DFT results

[PBEsol] Ru in No. 194, Ru-site Pd at an ⟨a⟩ edge dislocation of the prismatic slip system, b = 1/3⟨11-20⟩, line direction [0001], slip plane (1-100), one defect per 8.5 Å of dislocation line: distance from Pd to its nearest atom (at the core) = 2.62 Å, Löwdin charge of Pd (at the core) = 0.21 e, distance of its best site from the core's centre = 1.6 Å, excess Voronoi volume of its best site in the clean core = 21.2 %